* RbS3U [Pm-3m, cubic]: HSE06 theoretical E_g 1.58 eV
* CaPdTe [P-6m2, hexagonal]: r2SCAN theoretical E_g 0.00 eV
* Ni2P5O16 [P2/c]: r²SCAN+U theoretical E_g 0.00 eV
* Fe2IrO6 [Pnnm]: HSE06 theoretical E_g 1.56 eV